First-principles data

Crystal, Space group, Case, Theory, Remark, Result
AsB, F-43m, "90° Shockley partial, Burgers vector 1/6⟨112⟩, line along ⟨110⟩, glide plane (111), core structure: glide set, with the single-period reconstruction, dipole array with cores 16 Å apart", dielectric-dependent r2SCAN hybrid on r2SCAN geometries, "the same calculation in HSE06 missed its lab check; the cell has little or no gap, so it may not be converged; an electronic state is unsure; bands overlap or are partly filled", "highest filled level above the bulk valence band (over both cores, with a bulk gap of 1.9 eV) 0.02 eV; lowest empty level above the bulk valence band (over both cores, with a bulk gap of 1.9 eV) 0.22 eV"
Mn at the Σ11 (113)[1-10] symmetric tilt grain boundary in fcc Ir, -, "substituting for Ir, 2.72 solute atoms per nm²", LDA, -, magnetic moment of the Mn solute 2.44 μB
LaPd2Si2, I4/mmm, -, r2SCAN with spin–orbit coupling, not checked against measurements, electron-phonon coupling constant λ 0.412; transport electron-phonon coupling constant λ_tr (along a) 0.497; transport electron-phonon coupling constant λ_tr (along c) 0.386; logarithmic average phonon energy ω_log 15.1 meV
cyclo[CH2CH2CH2CH2CH2CH2]* + * → cyclo[CH2CH2CH2CH2CH2CH]* + H* over Ni(111), -, -, harmonic transition-state theory on r2SCAN+rVV10//rev-vdW-DF2, the same calculation in rev-vdW-DF2 missed its lab check on barriers, "log10 of the forward rate constant in s⁻¹ (200 °C) 4.9; log10 of the forward rate constant in s⁻¹ (300 °C) 6.2; log10 of the forward rate constant in s⁻¹ (400 °C) 7.1; log10 of the backward rate constant in s⁻¹ (300 °C, per site at unit coverages) 8.3; log10 of the reaction probability per collision from the gas (300 °C) -2.8"